Pt2Te3 (space group C2/m), Li substituting for Pt (next to 3 Pt and 3 Te), 1 in 12 / r2SCAN+rVV10 / energy of substitution: 0.70 eV
Sr₂YCu₃O₆ (space group #123) / HSE06 / density of states within about 0.4 eV of the Fermi energy: 0.104 states/eV per atom
trigonal LiNbO₃, Zn_{Li} center, 1 of 8 replaced / r2SCAN0 (remark: doubtful) / cell spin magnetic moment: 0.500 μB / largest on-site spin moment: 0.095 μB
Ti₇As₂S₂ (space group #44), Cl_{S} center, 1 of 6 replaced / r2SCAN+rVV10 / density of states within about 0.4 eV of the Fermi energy: 0.599 states/eV per atom